{"formula": "As2Bi2Ni2Pd2Zr3", "sg": "Pm", "xc": "DFT-PBEsol", "average volume per atom [Å^3/atom]": 18.6}
{"formula": "Hf3O2Zr", "sg": "C2/m", "xc": "hybrid DFT (HSE06)", "average volume per atom [Å^3/atom]": 15.4}
{"formula": "SiSn", "sg": "P-4m2", "xc": "GFN1-xTB (tight binding)", "average volume per atom [Å^3/atom]": 27.0}
{"formula": "F6RhZn", "sg": "R-3", "xc": "PET-OMat-S (machine-learned potential)", "average volume per atom [Å^3/atom]": 13.1}